| compound | space group | case | method | result |
|---|---|---|---|---|
| V2ReCo | P42/mmc | - | r2SCAN+rVV10 | r2SCAN+rVV10 work of adhesion to MgO(001) 1.17 J/m²; ratio of work of adhesion to work of cohesion for the interface with MgO(001) (DFT, r2SCAN+rVV10) 0.17 |
| hexagonal ScZrTiOs3 | P63mc, No. 186 | - | r2SCAN+rVV10 | r2SCAN+rVV10 work of adhesion to MgO(001) 1.23 J/m²; ratio of work of adhesion to work of cohesion for the interface with MgO(001) (DFT, r2SCAN+rVV10) 0.22 |
| CaHf3N4 | R-3m | partner: MgO(001) | r2SCAN+rVV10 | r2SCAN+rVV10 work of adhesion to MgO(001) 0.65 J/m²; ratio of work of adhesion to work of cohesion for the interface with MgO(001) (DFT, r2SCAN+rVV10) 0.19; interfacial energy with MgO(001) (r2SCAN+rVV10) 2.30 J/m² |
| Ti6ZnAl | Fm-3m | partner: MgO(001), face: (0 0 1) | r2SCAN+rVV10 | r2SCAN+rVV10 work of adhesion to MgO(001) 2.33 J/m² |